Calculated properties

formula; symmetry; case; theory; average Fermi velocity [×10⁵ m/s]
BaPdSi; P213, cubic; r2SCAN structure; r2SCAN+SOC; 4.70
La2Rh2Cd; P4/mbm, tetragonal; r2SCAN structure; r2SCAN+SOC; 3.34
CaNiGe; P4/nmm, tetragonal; r2SCAN structure; r2SCAN+SOC; 4.32
D03 LaMg3; -; r2SCAN structure; LAK; 6.51